DFT results

Q: What does HSE06 give for S2Te2WZr [P3m1] (at 2 GPa)?
A: The density of states within about 0.2 eV of the Fermi level is 0.194 states/eV per atom.